Computed values

Calculations on TaB2 (R-3m) with isotropic Eliashberg theory in r²SCAN yield an isotropic Eliashberg T_c (r2SCAN) of 0.0 K. With isotropic Eliashberg theory in r²SCAN, we obtain for Sc₃Bi₂Se (#70) an isotropic Eliashberg T_c (r2SCAN) of 0.0 K. With isotropic Eliashberg theory in r²SCAN, we obtain for TiPt₅Hg₂ (#123) an isotropic Eliashberg T_c (r2SCAN) of 0.0 K. With isotropic Eliashberg theory in r²SCAN, we obtain for LiLaMg2 (P4/nmm) an isotropic Eliashberg T_c (r2SCAN) of 0.0 K. With isotropic Eliashberg theory in r²SCAN, we obtain for SrAlSn (#186) an isotropic Eliashberg T_c (r2SCAN) of 2.4 K. Calculations on Fr₂Rb₂Se (#166) with isotropic Eliashberg theory in r²SCAN yield an isotropic Eliashberg T_c (r2SCAN) of 0.0 K. Calculations on ordered Hf₂Te₀.₅S₀.₅ (#164) with isotropic Eliashberg theory in r²SCAN yield an isotropic Eliashberg T_c (r2SCAN) of 0.0 K. With isotropic Eliashberg theory in r²SCAN, we obtain for HgIn₄Te₃ (#13) an isotropic Eliashberg T_c (r2SCAN) of 2.1 K. Calculations on RaAu (#63) with isotropic Eliashberg theory in r²SCAN yield an isotropic Eliashberg T_c (r2SCAN) of 0.0 K. With isotropic Eliashberg theory in r²SCAN, we obtain for La₂PbSe (#123) an isotropic Eliashberg T_c (r2SCAN) of 0.0 K. With isotropic Eliashberg theory in r²SCAN, we obtain for TiV₂C₃ (#12) an isotropic Eliashberg T_c (r2SCAN) of 9.2 K. With isotropic Eliashberg theory in r²SCAN, we obtain for Ti₅NbC₆ (#12) an isotropic Eliashberg T_c (r2SCAN) of 0.1 K.